DFT results

Br₃OPa (C2/m) (sheared by +3.6% between the [100] and [010] axes) was studied in rVV10 (remark: without LO-TO splitting), where its maximum zone-center phonon frequency (no LO-TO splitting) equals 554 cm-1.

SnC (P63mc) was studied in DFT-PBEsol (remark: without LO-TO splitting), where its maximum zone-center phonon frequency (no LO-TO splitting) equals 650 cm-1.